* Ni<sub>2</sub>Ti (Fd-3m, #227): DFT-LDA V/N 11.7 Å³/atom